| compound | case | method | remark | result |
|---|---|---|---|---|
| As in place of Si at the interface of NiSi2(001) on Si(001) | 0.84×10¹⁴ per cm² | r²SCAN | the Fermi level reaches a band edge; an idealized interface; this method failed its lab check | electron Schottky barrier height shift, doped minus undoped -0.22 eV |
| ZrS3(001)/HoNiSb(110) heterostructure | - | r2SCAN+rVV10 with HSE06 band edges | 4f levels left out | valence band offset of ZrS3 with respect to HoNiSb -1.43 eV; conduction band offset of ZrS3 with respect to HoNiSb 0.12 eV |
| InGaP2(100) [zincblende (110)] on AlInAs2(100) [zincblende (110)] | - | r2SCAN+rVV10 | - | work of separation (WoS) 1.89 J/m2; minimum film–substrate interatomic distance 2.38 angstrom; interface dipole energy 0.15 eV |
| P_Si substitutional defect at the Si(110)-SiO2 interface, abrupt-interface model | 1.59×10¹⁴ per cm² | r²SCAN | a nearly equal site gives another shift; an idealized interface; this method failed its lab check | segregation energy from bulk Si 0.00 eV |
| Hg0.625Mg0.375S0.75Se0.25/Zn0.0625Cd0.9375S0.625Se0.375 on ZnS0.3125Te0.6875(001) | - | HSE06 with spin–orbit coupling | - | conduction band offset of Zn0.0625Cd0.9375S0.625Se0.375 with respect to Hg0.625Mg0.375S0.75Se0.25 0.350 eV; valence band offset of Hg0.625Mg0.375S0.75Se0.25 with respect to Zn0.0625Cd0.9375S0.625Se0.375 0.047 eV; calculated bandgap of Hg0.625Mg0.375S0.75Se0.25 1.378 eV; calculated bandgap of Zn0.0625Cd0.9375S0.625Se0.375 1.775 eV |
| PtTeS on GaSe | - | HSE06 with r2SCAN's spin-orbit shift | - | calculated bandgap of GaSe 2.983 eV; calculated bandgap of PtTeS 1.230 eV |
| amorphous Nb0.7Ti0.3O2.35 on InGaAs2 | - | r2SCAN with hybrid band edges | a learned potential made the glass; this method failed its lab check | electron tunneling barrier 1.396 eV; hole tunneling barrier 3.396 eV |
| SrSn2As2(0001) on Cu2WS4(001) | - | r2SCAN+rVV10 | this method failed a lab check: work of separation | work of interfacial separation 0.31 J/m2 |
| ScS(100) on SiSe2(010) | - | r2SCAN+rVV10 | - | shortest distance across the interface 2.93 angstrom; interface dipole potential -1.12 eV |
| Au(001) bonded to SrMoO4(112) | - | r2SCAN+rVV10 | - | interfacial distance 1.63 angstrom |
| a-Nb0.8Si0.2O2.4/4H-SiC interface | - | r2SCAN with hybrid band edges | a learned potential made the glass | hole tunneling barrier 2.624 eV |
| BaF2(110) on TiAl(001) | - | r2SCAN+rVV10 | this method missed its lab check | out-of-plane static ε_r of the film 7.54 |